{"formula": "K2Ga2As2O", "sg": "C2/m, monoclinic", "xc": "r²SCAN", "field gradient Vzz (K) [×10²¹ V/m²]": 0.39, "field gradient's asymmetry (K)": 0.85, "quadrupole coupling size (K) [MHz]": 0.562, "highest NQR line (K) [MHz]": 0.313, "field gradient Vzz (Ga) [×10²¹ V/m²]": 2.04, "field gradient's asymmetry (Ga)": 0.29}